| compound | space group | theory | shear modulus of elasticity [GPa] | E-modulus [GPa] |
|---|---|---|---|---|
| AlBe4Mn | P-6m2 | r2SCAN | 140 | 301 |